formula	symmetry	method	efficiency of a flat lens's zone at 633 nm [%]
dicalcium stannate	Pbam, #55	Meep, on r2SCAN with the gap of HSE06	19.9